Computed values

reaction SiH<sub>4</sub>* + F* → SiH<sub>3</sub>* + HF* on Si/Ti-terminated C54-TiSi<sub>2</sub>(131) (axes a < b < c)
functional: optB88-vdW//rev-vdW-DF2
remark: not checked against measurements
ΔE of reaction with adsorbates at infinite separation: 0.99 eV

bare β-Si3N4(0001), reaction AlMe2* → AlMe* + Me* (further dissociation; following AlMe3 → AlMe2* + Me*; the grafted Al is bonded to three N and one Si of the surface), 1.50 nm² cell
functional: HSE06-D3(BJ)//r2SCAN+rVV10
remark: not checked against measurements; a ligand had already left the adsorbed group, unlike in the equation; the starting fragment isn't quite the equation's
reaction energy (E<sub>products</sub> − E<sub>reactants</sub>): 0.39 eV
reaction energy (to the product, at the best site found): -1.33 eV

transfer of the cyclo-CCHCHCHCH ligand from the Pt adatom of Pt(cyclo-CCHCHCHCH)* to the Pt(111) surface
functional: rev-vdW-DF2
remark: this method puts whole depositions too far uphill; an adsorbate's ring lies on the surface, and has nearly left its metal
ΔE of reaction with adsorbates at infinite separation: 0.63 eV

the reaction NH2* → NH* + H* on Al/Cu-terminated θ-CuAl2(101)
functional: RPBE//rev-vdW-DF2
remark: not checked against measurements
ΔE of reaction with adsorbates at infinite separation: 0.12 eV

reaction NiCp2* + H* → Ni(Cp)* + CpH* on Ni(111)
functional: RPBE//rev-vdW-DF2
remark: this method puts whole depositions too far uphill
ΔE of reaction with adsorbates at infinite separation: -1.00 eV

the reaction H2O* → OH* + H* on Ir(211) precovered with 1.6 hfac per nm², 1.82 nm² cell, hfac: hexafluoroacetylacetonate
functional: optB88-vdW//rev-vdW-DF2
remark: not checked against measurements
ΔE of reaction with adsorbates at infinite separation: -0.34 eV

amorphous InGaZnO4 with 6.9 OH per nm², reaction O-SiH2Cl* + H2O → O-SiH2(OH)* + HCl (co-reactant's ligand exchange; following O-H* + SiH2Cl2 → O-SiH2Cl* + HCl; the grafted Si is bonded to one O of the surface), 1.16 nm² cell
functional: rev-vdW-DF2//r2SCAN+rVV10
remark: not checked against measurements; one patch of a glass that a learned potential made; other bonds change too
E(separated products) − E(separated reactants): -0.01 eV
E<sub>rxn</sub> with the gaseous product still adsorbed, relative to the separated reactants: -0.16 eV
desorption energy of the volatile product: 0.15 eV

hydroxylated α-Al<sub>2</sub>O<sub>3</sub>(0001) surface (15.3 bridging OH nm⁻²), reaction O-H* + (O)2SiHCl* → (O)3SiH* + HCl (later ligand exchange; following O-H* + SiHCl3 → O-SiHCl2* + HCl and then O-H* + O-SiHCl2* → (O)2SiHCl* + HCl; the grafted Si is bonded to two O of the surface), 1.37 nm² cell
functional: rev-vdW-DF2//r2SCAN+rVV10
remark: not checked against measurements
energy of reaction to the separated products: 0.81 eV

Si<sub>0.5</sub>Ge<sub>0.5</sub>(100)-2×1 capped with one F per dimer atom, etch step (*Ge)2(*GeF)SiF → the surface without it + SiF2(g) (SiF2 leaving, with its neighbour's F), at a site where one Si atom starts bonded to F at 1.59, Ge at 2.38, Ge at 2.39, Ge at 2.46 Å, 1.22 nm² cell
functional: HSE06-D3(BJ)//r2SCAN+rVV10
remark: r2SCAN+rVV10 missed its lab check on desorption; for the first to leave a perfect terrace; one random arrangement of the alloy
E<sub>rxn</sub> to the isolated products: 3.02 eV

loss of one H atom from adsorbed CHOH to the Rh(100) surface, leaving COH* and H*
functional: optB88-vdW//rev-vdW-DF2
remark: not checked against measurements
ΔE of reaction with adsorbates at infinite separation: -0.59 eV

the reaction SiF2I2* → SiFI2* + F* on Co/Si-terminated CoSi2(110)
functional: optB88-vdW//rev-vdW-DF2
remark: not checked against measurements
ΔE of reaction with adsorbates at infinite separation: -0.74 eV

Al–N(CH<sub>3</sub>)<sub>2</sub> bond scission in adsorbed Al(N(CH<sub>3</sub>)<sub>2</sub>)2(EtCp) giving Al(N(CH<sub>3</sub>)<sub>2</sub>)(EtCp)* + N(CH<sub>3</sub>)<sub>2</sub>* on RuAl(110) with mixed Al/Ru termination
functional: r2SCAN+rVV10//rev-vdW-DF2
remark: this method puts whole depositions too far uphill; an adsorbate's ring lies on the surface, and has nearly left its metal; the slab's lower magnetic state isn't used
ΔE of reaction with adsorbates at infinite separation: 0.65 eV

surface reaction HCOOH* → COOH* + H* over Ru(10-15) in the presence of 1.8 adsorbed acac groups per nm², 1.69 nm² cell, acac: acetylacetonate
functional: r2SCAN+rVV10//rev-vdW-DF2
remark: not checked against measurements
ΔE of reaction with adsorbates at infinite separation: -0.74 eV

α-cristobalite SiO<sub>2</sub>(101) slab with 4.9 single Si–OH groups per square nanometer of surface, reaction O-Zr(C5H5)(NMe2)2* + O → O-Zr(C5H5)(NMe2)(NMeCH2)* + OH (hydrogen abstraction by a radical; following O-H* + ZrCp(NMe2)3 → O-Zr(C5H5)(NMe2)2* + HNMe2; the grafted Zr is bonded to one O of the surface), 1.63 nm² cell
functional: rev-vdW-DF2//r2SCAN+rVV10
remark: not checked against measurements
net energy change from isolated reactants to isolated products: -0.77 eV

the reaction Ta((CH3)3CN)(N(CH3)2)3(NH2)* → Ta((CH3)3CN)(N(CH3)2)3* + NH2* on N-terminated ε-TaN(10-11)
functional: rev-vdW-DF2
remark: this method puts whole depositions too far uphill
ΔE of reaction with adsorbates at infinite separation: -1.11 eV

decomposition of adsorbed CH<sub>3</sub>OH to adsorbed CH<sub>3</sub> and adsorbed OH on Mo(110) with 8.9 preadsorbed Cl atoms per nm², 1.12 nm² cell
functional: RPBE//rev-vdW-DF2
remark: not checked against measurements; the layer rearranges into a higher form than its reference, and a lower one may exist
ΔE of reaction with adsorbates at infinite separation: 0.84 eV

2×1-reconstructed diamond(001) surface, otherwise fully H-terminated, reaction Br* + H* → HBr(g) (recombinative desorption) at the two atoms of one dimer (C-Br and C-H), 1.01 nm² cell
functional: ωB97M-V//r2SCAN+rVV10 with a CCSD(T) cluster correction
remark: not checked against measurements; the surface rearranged as it relaxed
energy of reaction to the separated products: 3.22 eV

*CH<sub>2</sub>CHCH → *CH<sub>2</sub>CCH + *H on Ni<sub>2</sub>Al<sub>3</sub>(10-11) (Al-terminated)
functional: rev-vdW-DF2
remark: not checked against measurements
ΔE of reaction with adsorbates at infinite separation: -0.09 eV

fragmentation of surface-bound CH<sub>3</sub>C(CH<sub>3</sub>)NCCH<sub>2</sub> into CH<sub>3</sub>CCH<sub>3</sub> and CH<sub>2</sub>CN adsorbates on NiSi(010) (Ni and Si in the terminating layer, unit cell edges b < a < c)
functional: RPBE//rev-vdW-DF2
remark: not checked against measurements
ΔE of reaction with adsorbates at infinite separation: -0.14 eV

Re(0001) bearing 1.0 terrace O per nm², etch step *Re + *O → ReO(g) (the Re is an adatom, and takes O from the terrace), 1.05 nm² cell
functional: RPBE//r2SCAN+rVV10
remark: not checked against measurements; the open-shell product is less sure
E<sub>rxn</sub> to the isolated products: 6.03 eV
energy to desorb the gaseous product: 5.17 eV
product desorption energy from the most stable adsorption geometry found: 5.63 eV

reaction CoCp(CO)2* → Co(CO)2* + (Cp)* on Co(0001)
functional: r2SCAN+rVV10//rev-vdW-DF2
remark: this method puts whole depositions too far uphill; its magnetic state may differ from rev-vdW-DF2's
ΔE of reaction with adsorbates at infinite separation: 0.06 eV

elementary step SiH<sub>2</sub>I* → SiHI* + H* on the Si-terminated (210) surface of HfSi (cell with b < c < a)
functional: RPBE//rev-vdW-DF2
remark: not checked against measurements
ΔE of reaction with adsorbates at infinite separation: 0.18 eV

bare (110) facet of InAs, etch step *AsH2 + *AsH → *As + AsH3(g) (AsH3 forming from AsH2 and a neighbouring AsH; once the site has reacted with 3 HBr), 1.57 nm² cell
functional: ωB97M-V//r2SCAN+rVV10
remark: not checked against measurements; the initial surface may have a lower form
E<sub>rxn</sub> to the isolated products: 0.81 eV
surface reaction energy before product desorption: 0.90 eV

amorphous LaAlO3, reaction La-O + HCl → La-Cl + H-O of one molecule with one La-O bond, at one 2.5 Å bond picked for a low transition state, with the attacked La bonded to 6 O, and the leaving O to 1 Al and 3 La at angles of 91°, 111° and 141° to the bond
functional: r2SCAN on r2SCAN+rVV10 geometries
remark: the same calculation in r2SCAN+rVV10 missed its lab check on reaction energies; a learned potential made the glass; other bonds change too; the search is unsure in glasses with a metal; the molecule falls apart with no barrier
reaction energy relative to the gas-phase molecule and the pristine glass (negative = exothermic): -0.77 eV

hydroxylated monoclinic HfO<sub>2</sub> (-111) with terminal and bridging OH densities of 2.3 and 2.3 nm⁻² respectively, reaction O-H* + BCl3 → O-BCl2* + HCl (first ligand exchange), 1.31 nm² cell
functional: r2SCAN+rVV10
remark: not checked against measurements
net energy change from isolated reactants to isolated products: -1.16 eV
energy of the separated products relative to the separated reactants for the best site identified: -2.22 eV
net energy change for adsorption plus surface reaction, starting from separated reactants and excluding product desorption: -1.80 eV
energy of desorption of the volatile reaction product: 0.63 eV

CCHCHCCHC* → CHCCHCHC* + C* step on the mixed Mo/Si-terminated (110) surface of tetragonal MoSi<sub>2</sub>
functional: rev-vdW-DF2
remark: not checked against measurements
ΔE of reaction with adsorbates at infinite separation: 0.15 eV

surface reaction NiN(ads) → Ni(ads) + N(ads) on Al-terminated NiAl(100)
functional: rev-vdW-DF2
remark: this method puts whole depositions too far uphill
ΔE of reaction with adsorbates at infinite separation: -1.00 eV

H-terminated Si(110) (one H per surface Si atom), etch step (*Si)SiH3 + *Si-H → *Si-*Si + SiH4(g) (SiH4 leaving, with a neighbour's H; once the site has reacted with 2 H2), 1.25 nm² cell
functional: r2SCAN+rVV10
remark: this method missed its lab check on desorption; may include the relief of strain in an etched pit
reaction energy for infinitely separated products: 0.14 eV
E<sub>des</sub> of the gaseous product: 0.22 eV

reaction Al(Me-amd)I2* → Al(Me-amd)I* + I* on Al/Cu-terminated η2-CuAl(001) (axes b < c < a), Me-amd: N,N'-dimethylacetamidinate
functional: RPBE//rev-vdW-DF2
remark: this method puts whole depositions too far uphill
ΔE of reaction with adsorbates at infinite separation: -0.44 eV

the reaction Zr(CH3CH(CH2)CH3)Cp2Cl* + H* → ZrCp2Cl* + CH3CH(CH3)CH3* on Al-terminated D023-ZrAl3(110)
functional: rev-vdW-DF2
remark: this method puts whole depositions too far uphill
ΔE of reaction with adsorbates at infinite separation: -0.96 eV

Ta(110) bearing 0.8 terrace Cl per nm², etch step *TaOCl + *Cl → TaOCl2(g) (the Ta is an adatom, and takes Cl from the terrace), 1.23 nm² cell
functional: RPBE//r2SCAN+rVV10
remark: not checked against measurements
surface reaction energy before product desorption: 0.89 eV
reaction energy to the adsorbed product in its most stable configuration found: 0.30 eV

bare (110) facet of In<sub>0.5</sub>Ga<sub>0.5</sub>As, etch step (*As)(*Cl)GaCl2 → the surface without it + GaCl3(g) (GaCl3 leaving; once the site has reacted with 3 Cl2), 1.46 nm² cell
functional: rev-vdW-DF2//r2SCAN+rVV10
remark: not checked against measurements; the alloy is an ordered stand-in
E<sub>rxn</sub> to the isolated products: 0.94 eV